Compound & Symmetry & Functional & Result \\
\hline
MoMg3O6 & R3 & r²SCAN shifted to the HSE06 gap & refractive index n (λ → ∞) 2.11; ε∞ 4.47; real part of the complex refractive index at 589 nm 2.20; Δn (long-wavelength limit) 0.025; birefringence at 589 nm 0.029; Abbe no. 17 \\
Sr2YInS5 & Cmc21 & r²SCAN shifted to the HSE06 gap & refractive index n (λ → ∞) 2.33; ε∞ 5.43; real part of the complex refractive index at 589 nm 2.45; Δn (long-wavelength limit) 0.017; birefringence at 589 nm 0.025; Abbe no. 14 \\
NiAg2TlF8 & P2/m & r²SCAN+U shifted to the HSE06 gap & refractive index n (λ → ∞) 2.83; ε∞ 8.02; real part of the complex refractive index at 589 nm 1.84; Δn (long-wavelength limit) 2.335; birefringence at 589 nm 0.920; direct absorption onset at α = 1 μm⁻¹ 0.51 eV \\
Ac2PuO6 & Pnnm & r2SCAN & n-type DOS effective mass 6.2 m0; effective conduction band density of states (300 K) 3.9e+20 cm^-3; separation between the lowest conduction band and the next one of the same spin 0.00 eV; opposite-spin CB edge relative to the overall CB minimum 0.68 eV; mh* 5.8 m0; DOS effective mass m*_DOS (holes) 6.4 m0 \\
pyrochlore V2Dy2O7 & - & r²SCAN+U & ⟨V_Bader⟩(Dy) 12.8 Å³; ⟨V_Bader⟩(V) 7.0 Å³; ⟨V_Bader⟩(O) 12.2 Å³ \\
IrCr4W & F-43m & r2SCAN & real part of the dielectric function at 633 nm -7.0; imaginary part of the dielectric function at 633 nm 49 \\
RbI3 & Pnma & r²SCAN+rVV10 & valence-band separation Ev1 − Ev2 0.00 eV \\
Zr4InS8 & R-3m & r²SCAN+rVV10 & elastic stiffness constant C11 113 GPa; elastic stiffness constant C12 18.2 GPa; elastic stiffness constant C13 -3.8 GPa; elastic stiffness constant C33 14.2 GPa; elastic stiffness constant C44 14.5 GPa; elastic stiffness constant C14 -4.6 GPa \\
PtPdLa4I2 & P2/m & r²SCAN+rVV10 & DOS at the Fermi level (SOC included) 0.92 per eV per atom \\
Rh2Ta & I41/amd & r2SCAN & minimum Ta–Rh interatomic distance 2.66 Å \\
V4Mn5Fe & P4/mmm & r2SCAN & ⟨ε2^inter⟩ (800–2500 nm) 35 \\
GeO2 & I-42d & r2SCAN & mean Bader effective charge QB of Ge 2.54 e; mean Bader effective charge QB of O -1.27 e \\
triclinic IrTe2 & - & r²SCAN+rVV10 & elastic stiffness constant C45 1.0 GPa; elastic stiffness constant C46 0.9 GPa; elastic stiffness constant C56 -14.8 GPa \\
Al6AgCu5 & P2/m & r2SCAN & C_abs/V of a small sphere in water (400–700 nm) 7.7 μm²/μm³; C_abs/V of a small sphere in water (700–1350 nm) 3.0 μm²/μm³ \\
LiTcO4·3H2O & P63mc & r²SCAN+rVV10 & electric field gradient Vzz at Li 0.034 ×10²¹ V/m²; EFG asymmetry parameter η at the Li site 0.00; Li quadrupolar coupling constant CQ (absolute value) 0.033 MHz; highest-frequency Li NQR line 0.016 MHz; electric field gradient Vzz at Tc 0.69 ×10²¹ V/m²; EFG asymmetry parameter η at the Tc site 0.00 \\
Tl2MgHgI6 & R3 & r²SCAN+rVV10 & mean atomic volume 39 Å³/atom \\
PtO2 & Pa-3 & r²SCAN shifted to the HSE06 gap & α at 589 nm (direct transitions only) 22 per μm; η_max of an ideal 0.5 μm thick solar cell (direct transitions only) 22.3 % \\
Li2Ni3P4O14 & P21/c & r²SCAN+U shifted to the HSE06 gap & refractive index n (λ → ∞) 1.67; ε∞ 2.80; real part of the complex refractive index at 589 nm 1.69; Δn (long-wavelength limit) 0.009; birefringence at 589 nm 0.010; Abbe no. 65 \\
AgIr2B2 & I4/mmm & r2SCAN & interband imaginary permittivity ε″ at 3 eV 15; interband imaginary permittivity ε″ at 5 eV 8.0 \\
Ca3Au2Zn3 & Cmcm & r2SCAN & interband imaginary permittivity ε″ at 0.5 eV 107; interband imaginary permittivity ε″ at 0.75 eV 63; interband imaginary permittivity ε″ at 1 eV 41; interband imaginary permittivity ε″ at 1.25 eV 29; interband imaginary permittivity ε″ at 1.5 eV 16; interband imaginary permittivity ε″ at 2 eV 12 \\
FeB-type TiSi & Pnma & r2SCAN & elastic stiffness constant C11 234 GPa; elastic stiffness constant C12 114 GPa; elastic stiffness constant C13 82.5 GPa; elastic stiffness constant C22 291 GPa; elastic stiffness constant C23 78.9 GPa; elastic stiffness constant C33 326 GPa \\
Zr3CBiN & P-3m1 & r2SCAN & electric field gradient Vzz at N -0.49 ×10²¹ V/m²; EFG asymmetry parameter η at the N site 0.00; N quadrupolar coupling constant CQ (absolute value) 0.241 MHz; highest-frequency N NQR line 0.181 MHz \\
PbIn2La & P4/mmm & r2SCAN & interband imaginary permittivity ε″ at 0.5 eV 73; interband imaginary permittivity ε″ at 0.75 eV 53; interband imaginary permittivity ε″ at 1 eV 36; interband imaginary permittivity ε″ at 1.25 eV 32; interband imaginary permittivity ε″ at 1.5 eV 28; interband imaginary permittivity ε″ at 2 eV 19 \\
Al6PtY2Ge4 & R-3m & r2SCAN & calculated bandgap energy 0.0 eV \\